NiSi in Pnma, F-O pair (F off-centre on a vacant Si site and O off-centre on a vacant Ni site), MnP type structure, 96-site supercell / DFT-r2SCAN (remark: not checked against measurements; may include binding to the vacancies beside the guests; the two sharing one site, which wasn't tried, may be lower; the interaction reaches far, so further shells and periodic images may matter; only an order of magnitude, with no vibrational entropy) / log10 of the equilibrium association constant K = [XY]/([X][Y]) in dilute solution at 100 °C (pair and free-solute concentrations per host atom) 13.7 / log10 of the equilibrium association constant K = [XY]/([X][Y]) in dilute solution at 400 °C (pair and free-solute concentrations per host atom) 7.8
Mo in Im3̄m, interstitial-interstitial C–O complex, 108-site supercell / PBEsol on rescaled r2SCAN geometries (remark: not checked against measurements; the interaction reaches far, so further shells and periodic images may matter; only an order of magnitude, with no vibrational entropy) / log10 of the equilibrium association constant K = [XY]/([X][Y]) in dilute solution at 100 °C (pair and free-solute concentrations per host atom) 7.1 / log10 of the equilibrium association constant K = [XY]/([X][Y]) in dilute solution at 400 °C (pair and free-solute concentrations per host atom) 4.3
Al in Fm-3m, Mn-F pair (Mn on Al's site and F off-centre on a vacant Al site), 108-site supercell / RPBE on rescaled r2SCAN geometries (remark: not checked against measurements; may include binding to the vacancy beside F; may not be converged with the k-mesh; only an order of magnitude, with no vibrational entropy) / log10 of the equilibrium association constant K = [XY]/([X][Y]) in dilute solution at 100 °C (pair and free-solute concentrations per host atom) 1.6 / log10 of the equilibrium association constant K = [XY]/([X][Y]) in dilute solution at 400 °C (pair and free-solute concentrations per host atom) 1.3